Simulation summary

With optB88-vdW, we obtain for the Cu_Si defect in magnesium metasilicate ilmenite (1 of 8 replaced) (remark: doubtful: it includes the strain energy of another functional's geometry) a substitutional energy of 7.87 eV.

With r2SCAN, we obtain for Sn substituting for Sb in CuSbSe (space group P213) (1 in 8) a substitutional energy of -0.47 eV.

Calculations on the Co_Pt defect (next to 6 Pt and 6 Rh) in trigonal Rh2Pt7 (space group P-31m, trigonal) (1 of 21 replaced) with r2SCAN (remark: doubtful: the cells may be in different spin or electronic states, so their differences needn't come from the stated change) yield a substitutional energy of -0.61 eV.

With r2SCAN, we obtain for the Pt_Co defect (12-fold site) in cubic Co21B6Sn2 (space group Fm-3m, cubic) (1 of 21 replaced) (remark: doubtful) a substitutional energy of -0.11 eV.